Computed values

| formula | theory | result |
|---|---|---|
| (11-24) grain boundary in ruthenium doped interstitially with sulfur at position 2 | r2SCAN+rVV10 (VASP, on a learned potential's structure, coarse mesh) | segregation energy per defect -1.92 eV; boundary energy 1.11 J/m² |
| Σ27(115) CSL boundary in copper with S substituted for the loosely packed Cu atom | r2SCAN | segregation energy per defect -0.39 eV; boundary energy 0.43 J/m²; excess volume 1.26 Å; specific resistance 0.645 fΩ m² |
| a Σ13(510) grain boundary in Mo with S in hole 1 | r2SCAN | segregation energy per defect -3.07 eV; boundary energy 0.0100 J/m²; excess volume 0.561 Å; specific resistance 0.975 fΩ m² |
| a Σ5(310) grain boundary in Cu with C in hole 1 and C in hole 2 | r2SCAN | segregation energy per defect -0.53 eV; boundary energy 0.13 J/m²; excess volume 0.632 Å |
| a Σ17(530) grain boundary in Mo with C for its roomy atom | r2SCAN | segregation energy per defect -2.18 eV; boundary energy 0.86 J/m²; excess volume 0.375 Å; specific resistance 0.823 fΩ m² |
| (11-21) grain boundary in ruthenium doped interstitially with carbon at position 1 | r2SCAN | segregation energy per defect -0.62 eV; boundary energy 0.54 J/m²; excess volume 0.347 Å |
| Co Σ5(310) grain boundary with C at interstitial site 1 | r2SCAN | segregation energy per defect -0.9 eV; boundary energy 0.62 J/m²; excess volume 0.232 Å; specific resistance 0.87 fΩ m² |
| Mo Σ5(310) GB with C and O interstitials at sites 1 and 2, respectively, and C substituting for Mo at the small-volume site | r2SCAN (our DFT code, on a learned potential's structure, mesh ang: 32) | segregation energy per defect -1.86 eV |